First-principles data

## C5H5BrNO4Re [P-1], at 2 GPa
rVV10 results
unit cell dimension a: 7.908 Å
lattice parameter b: 10.28 Å
c lattice constant: 10.67 Å
ρ_calc: 3.575 g/cm^3
mean nearest-neighbour distance: 1.342 Å
minimum distance from Br to its nearest neighbors: 1.898 Å

## ZrTa2SiC4 [P3m1]
GGA-PBEsol results
ΔE_f: 0.00 eV per atom

## Sc2In2SeS5 [Cm]
PET-OMat-S+D3(BJ) (machine-learned potential) results
shear modulus (VRH average): 19.07 GPa
E_VRH: 49.10 GPa
Poisson's ratio (Voigt–Reuss–Hill average): 0.287

## Na2BrI, 2D form, lattice parameters set to Ag2BrI values
MS2 results
remark: doubtful
VBM depth below vacuum: 6.16 eV